Computed values

With r2SCAN, we obtain for tetragonal iron tin germanide Fe2SnGe in P4/mmm (remark: doubtful) an avg. Fermi velocity vF of 2.630 10⁵ m/s. Calculations on cubic Ti-Ta-Mo-Rh compound TiTaMoRh in F-43m with HSEsol (remark: doubtful) yield a density of electronic states g(E) within roughly 0.2 eV on either side of the Fermi level of 0.305 states/eV per atom. With LDA, we obtain for rhombohedral Cd4ZnSe2Te3 in R3m a volume per atom of 29.9 Å3/atom. Calculations on tetragonal Zr-Ti-Zn compound ZrTiZn in I4mm with HSE06 yield a calculated electronic band gap of 0.00 eV. Calculations on cubic Ta-Pt-Al compound TaPtAl in F-43m with SevenNet-0 (machine-learned potential) yield a volume per atom of 18.6 Å3/atom. With r2SCAN+rVV10, we obtain for orthorhombic Mn3FeRu2Ni3Ga3 in Imm2 a formation energy from the elements of -0.31 eV/atom. With LDA, we obtain for hexagonal Au-Sn-In compound Au3Sn2In in P-6m2 a density of electronic states g(E) within roughly 0.2 eV on either side of the Fermi level of 0.311 states/eV per atom. Calculations on cubic lanthanum rhodium telluride LaRhTe in F-43m with HSE06 yield a calculated electronic band gap of 1.27 eV.